{"formula": "CaIr2Si2", "sg": "I4/mmm", "xc": "r2SCAN", "V/N [Å^3/atom]": 16.7}